Calculated properties

r2SCAN ΔSCF on r2SCAN+rVV10 geometries run on surface-hydroxylated m-HfO2(001) (7.6 OH_br/nm²), surface O atom (bonded to H and Hf, and to Zr of the adsorbate; 0.4 Å above the adsorbate-free surface's top heavy atom) beside reacted Zr(NMe2)4 (turned into C8H26N4Zr (with H2 from the slab, on O)), at a coverage of 0.95/nm² (remark: its lab check passed, but had no case like this; other products may be lower) finished: O 1s binding energy (referenced to the vacuum level of the adsorbate-free surface, calibrated to one measured line) = 536.72 eV, O 1s core-level shift with respect to the substrate line = 1.42 eV, O 1s initial-state shift vs. the substrate line = 0.67 eV, screening component of the substrate-referenced oxygen 1s binding-energy shift = 0.75 eV
r2SCAN ΔSCF on r2SCAN+rVV10 geometries run on α-cristobalite SiO2(101) slab terminated by 2.4 Me3SiO and 2.4 OH groups per nm² of surface, O atom (in a molecule with no bond to the surface; bonded to C and Hf; one of 4 alike) of intact adsorbed Hf(OMe)4, at a coverage of 0.61/nm² (remark: its lab check passed, but had no case like this; one of several forms of this termination) finished: O 1s binding energy (referenced to the vacuum level of the adsorbate-free surface, calibrated to one measured line) = 536.44 eV, O 1s core-level shift with respect to the substrate line = -0.83 eV, O 1s initial-state shift vs. the substrate line = -0.45 eV, screening component of the substrate-referenced oxygen 1s binding-energy shift = -0.38 eV
r2SCAN ΔSCF on r2SCAN+rVV10 geometries run on hydroxyl-terminated wurtzite ZnO(0001) with bridging OH at a surface density of 5.6 nm⁻², surface O atom (bonded to H and Zn, and to C of the adsorbate; donating an H bond to O; 0.7 Å above the adsorbate-free surface's top heavy atom) beside intact adsorbed C2H4, at a coverage of 0.92/nm² (remark: the slab has an unscreened polarization field; the slab's own field lowers the top's lines by roughly 0.2 eV against the substrate's; a bond of the surface opens) finished: O 1s binding energy (referenced to the vacuum level of the adsorbate-free surface, calibrated to one measured line) = 535.38 eV, O 1s core-level shift with respect to the substrate line = 2.10 eV, O 1s initial-state shift vs. the substrate line = 0.85 eV